Calculated properties

Task: estimate the DFT-HSE06 result for Zn2TiTe4 (I-42m).
Answer: calculated band gap 1.1 eV

Task: estimate the rev-vdW-DF2 result for Al5Cd (Pmma) (using the Al5Zn cell parameters).
Answer: mean density of states in a window of roughly ±0.4 eV centred on E_F 0.353 states/eV per atom